DFT results

With DFT (r2SCAN), we obtain for a V_{N}[0] center (site 2 of 3) in C1 N6 Zr7 [C2/m] (vs. pure elements, 42 atoms/cell) an E_f of 3.4 eV.

Calculations on a Pb_{Na} center in ordered Cs0.5Rb0.5NaSe [P4mm] (1 in every 8 substituted) with r2SCAN+rVV10 yield a net spin magnetization integrated over the cell of 1 μ_B and a maximum local spin moment of 0.269 μ_B.

Calculations on a Ni_{Fe} center in C1 Fe1 Y2 Zn1 [P4/mmm] (1 in every 6 substituted) with DFT-PBEsol yield a substitutional energy of -0.1 eV.

Calculations on the (001) face of Mo4 Ta3 [I4/mmm] (film thickness 11.2 Å) with TASK yield a work function φ of 3.1 eV.